Calculations on tetragonal InRh₅Ta₄ (110) in P4/mmm (8.1 Å film) with PBEsol yield a work function Φ of 4.56 eV.
Calculations on rhombohedral Al₄NiRh₂ (0001) in R3̄m (13.3 Å film) with HISS yield a work function Φ of 4.33 eV.
Calculations on tetragonal GaSn₂Zr₅ (101) in I4/mcm (12.2 Å film) with HSE06 yield a work function Φ of 3.55 eV.
With PBEsol, we obtain for a (110) thin film of La₄Sc (about 8 Å thick ({100} on the underlying cubic axes), with Gd for the outermost La) a work function Φ of 3.14 eV.
With LDA, we obtain for a neutral Cl vacancy in a sheet of CaPb2O2Cl2 (35-atom cell) (remark: doubtful) a work function Φ of 3.92 eV.
Calculations on orthorhombic Ca₂CuPd₂ (100) in Immm (4.2 Å film) with PBEsol yield a work function Φ of 3.37 eV.
Calculations on the (110) surface of Ta3Nb2W5 in P2/m (7.1 Å film) with HSE06 yield a work function Φ of 3.98 eV.
Calculations on tetragonal MoO₆V₂ (100) in P4₂/mnm (9.3 Å film) with r²SCAN+rVV10 yield a work function Φ of 5.88 eV.
With PBEsol, we obtain for a N(S) center in a sheet of GeS (germanium monosulfide) (11.1% N) (remark: doubtful: a missing or small moment may come from starting with too little spin, or none) a work function Φ of 5.87 eV.
With vdW-DF3-opt1, we obtain for the (0001) surface of Mg3Au2Ag2 in R-3m (20.1 Å film) (remark: doubtful) a work function Φ of 4.13 eV.
With HSE06, we obtain for orthorhombic BaCoSi₂ (100) in Pmmn (5.8 Å film) a work function Φ of 3.14 eV.
Calculations on a (100) thin film of Au₂BaMgZn (about 9 Å thick) with r²SCAN yield a work function Φ of 3.32 eV.
Calculations on orthorhombic InScZr₄ (010) in Cmmm (7.1 Å film) with r²SCAN yield a work function Φ of 3.86 eV.
With LDA, we obtain for the (100) surface of PtNi2Cu5 in I4/mmm (7.2 Å film) a work function Φ of 5.11 eV.
Calculations on cubic Al₂BIr₆ (111) in Fm3̄m (13.6 Å film) with r²SCAN yield a work function Φ of 5.37 eV.
Calculations on monoclinic InPt₂Y (010) in P2₁/m (6.5 Å film) with r²SCAN yield a work function Φ of 3.96 eV.
Calculations on a (010) thin film of CaN₆Zr₅ (about 15 Å thick ({110} on the underlying cubic axes), with As for the outermost N) with LDA yield a work function Φ of 4.70 eV.
Calculations on tetragonal Co₅Mn (101) in P4/mmm (7.1 Å film) with r²SCAN (remark: doubtful) yield a work function Φ of 4.44 eV.
With r²SCAN, we obtain for CrB-type tungsten monoboride (100) (4.7 Å film) a work function Φ of 4.63 eV.
Calculations on tetragonal C₄NbTa₂Ti (100) in I4̄m2 (8.8 Å film) with r²SCAN+SOC yield a work function Φ of 3.53 eV.
With HSEsol, we obtain for a (112̄0) thin film of InSSc₂ (about 9 Å thick (on the ordered crystal's own axes), with Se for the outermost S) a work function Φ of 3.05 eV.
Calculations on a (110) thin film of AgCuLa (about 8 Å thick (on the ordered crystal's own axes)) with r²SCAN yield a work function Φ of 2.36 eV.
Calculations on a (001) film of LaIr4Ge6 (about 9 Å thick (on the ordered crystal's own axes), with Sn for the outermost Ge) with rev-vdW-DF2 yield a work function Φ of 4.56 eV.
With r²SCAN+SOC, we obtain for cubic AgMgPdZr (110) in F4̄3m (9.3 Å film) a work function Φ of 3.85 eV.